{"compound": "NaLiNb2O6", "space_group": "R3, No. 146", "system": "-0.8% [0001] uniaxial strain", "method": "r²SCAN", "electron effective mass [m_e]": 1.37}
{"compound": "SnSi2C3", "space_group": "Cmc21, No. 36", "method": "GGA-PBEsol", "remark": "doubtful", "electron effective mass [m_e]": 0.33}
{"compound": "Al4SbAs3", "space_group": "Amm2, No. 38", "method": "GGA-PBE", "electron effective mass [m_e]": 0.11}
{"compound": "fluorite calcium fluoride", "system": "biaxially strained by +0.5% in the (111) plane", "method": "LDA", "electron effective mass [m_e]": 0.55}
{"compound": "rhombohedral Al4C3", "space_group": "R-3m", "system": "+1.5% biaxial strain in the (0001) plane", "method": "WC", "remark": "doubtful", "electron effective mass [m_e]": 0.34}
{"compound": "In2GeSiO7", "space_group": "Cm", "system": "+3% biaxial strain in the (001) plane, other dimensions held", "method": "SCAN", "electron effective mass [m_e]": 0.29}
{"compound": "SrAl6ZrO12", "space_group": "C2, No. 5", "method": "GGA-PBE", "electron effective mass [m_e]": 1.83}
{"compound": "R-phase bismuth ferrite", "system": "at 20 GPa", "method": "LDA+U", "electron effective mass [m_e]": 0.86}
{"compound": "Sn2PtS5Se", "space_group": "Cm", "system": "+3% biaxial strain in the (100) plane, other dimensions held", "method": "PBE+D3(BJ)", "remark": "doubtful: the k-points may have missed a band edge, or a crossing of bands", "electron effective mass [m_e]": 1.21}
{"compound": "Al2TaNbS8", "space_group": "C2, No. 5", "system": "biaxially strained by -3% in the (001) plane", "method": "GGA-PBEsol", "electron effective mass [m_e]": 0.79}
{"compound": "vacancy-ordered double perovskite potassium hexabromostannate", "space_group": "Fm-3m, No. 225", "system": "cell parameters taken from K2SeBr6", "method": "r²SCAN", "electron effective mass [m_e]": 0.31}
{"compound": "silica", "space_group": "P6222, No. 180", "observed": "SiO2 (amorphous): electron mass = 0.5 m_e (film, tunnelling effective mass, thermally grown thin oxide, Fowler-Nordheim tunnelling)", "method": "GGA-PBE", "electron effective mass [m_e]": 0.52}
{"compound": "Mg2SnGeO6", "space_group": "R3, No. 146", "method": "vdW-DF-cx", "electron effective mass [m_e]": 0.31}
{"compound": "Ga4NPAs2", "space_group": "I-4, No. 82", "system": "biaxially strained by -1% in the (001) plane", "method": "GGA-PBEsol", "electron effective mass [m_e]": 0.06}
{"compound": "GeSiO4", "space_group": "Cc, No. 9", "system": "biaxially strained by -1% in the (100) plane", "method": "r²SCAN", "electron effective mass [m_e]": 0.51}
{"compound": "TiGeO4", "space_group": "Pnc2, No. 30", "system": "cell parameters taken from SnGeO4", "method": "vdW-DF-cx", "electron effective mass [m_e]": 1.25}